Formula; Space group; System; Method; Remark; Substitution energy [eV]
Y₈AsP₃Te₄; R3̄m; point defect Lu_Y (next to 1 As, 2 P and 3 Te), 1 in 16; HSE06; -; 0.35
NbRh; P4/mmm; point defect Ta_Nb, 1 in 16; r2SCAN; -; -0.15
Sn5Ge4Si3; Cm; Tl substituting for Sn (next to 1 Ge and 3 Sn), 1 in 15; LDA; doubtful: it includes the strain energy of another functional's geometry; 0.58
Ag₅Al₃; P4̄m2; point defect Si_Al (next to 8 Ag and 4 Al), 1 in 12; r2SCAN-L; doubtful: it includes the strain energy of another functional's geometry; 1.00
Cu2CdGeTe4; I-42m; Cr substituting for Cu, 1 in 8; PET-OMat-S (machine-learned potential); -; 0.87
InGaZnO₄ (IGZO); R3m; point defect Na_In, 1 in 7; HSE06; doubtful: it includes the strain energy of another functional's geometry; 5.59
TiGa₆; P6₃/mmc; point defect Mg_Ti, 1 in 6; PBEsol; doubtful; 1.91
hP12-tungsten diboride; P6₃/mmc; point defect Ga_W, 1 in 16; optB86b-vdW; doubtful: it includes the strain energy of another functional's geometry; 3.03
BaMg₂; P6₃/mmc; point defect La_Ba, 1 in 12; r2SCAN+rVV10; doubtful: it includes the strain energy of another functional's geometry; 0.12
Nb₃Mo₃CoAl; R3; point defect Pd_Co, 1 in 4; HSE06; doubtful: it includes the strain energy of another functional's geometry; -0.36
HfSi₂ (hafnium disilicide); C2/c; point defect Pd_Si (next to 4 Hf and 4 Si), 1 in 20; r2SCAN; -; -0.52
L12 TaCo₃; Pm3̄m; point defect W_Ta, 1 in 8; PBEsol; -; 0.56